Computed values

| Crystal | Space group | System | Functional | Result |
|---|---|---|---|---|
| Zr2Au3 | P4/nmm | (112) surface | r2SCAN+rVV10 | WF 3.92 eV |
| cubic ordered ZnTe0.875Se0.125 | F-43m | - | r2SCAN+rVV10 | net magnetization 0.00 Bohr magnetons per atom |
| trigonal GST-147 | - | - | evGW0 from r2SCAN | smallest direct gap from eigenvalue self-consistent GW0 0.67 eV |
| tetragonal Rh2Be2Zn | I4/mmm | - | DFT-r2SCAN | K0 191 GPa |
| Ca4Cu3Al | Pmm2 | - | DFT-r2SCAN | modulus of elasticity in shear 17 GPa; E 43 GPa |
| tetragonal Ce2Zn | I4/mmm | - | DFT-r2SCAN | net magnetization 0.97 Bohr magnetons per atom |
| monoclinic Mg7Pd2Ga2 | C2/m | - | DFT-r2SCAN | modulus of elasticity in shear 37 GPa; E 94 GPa |
| InSbSe | C2/m | - | r2SCAN+rVV10 | modulus of elasticity in shear 12 GPa; E 30 GPa |